Computed values

crystal, space group, case, theory, remark, surface energy per unit area [J/m^2]
(010) LiAuAsCl surface, Pmmn, 11.9 Å thick film, DFT (PBE), doubtful: it includes the strain energy of another functional's geometry, 0.40
CaBi2, Cmcm, "(001) surface, 9.1 Å film", MACE-MPA-0 (machine-learned potential), -, 0.43
HfCd, P4/nmm, "(110) surface, 6.4 Å film", r2SCAN+D3(BJ), -, 1.84
(11-20) CdGa4As4S surface, R3m, 6.0 Å thick film, r2SCAN meta-GGA, -, 0.69